formula  space group  functional  calculated VBM–CBM gap [eV]
orthorhombic ZnPtRuY$_2$  Imm2, no. 44  GGA-PBEsol  0.00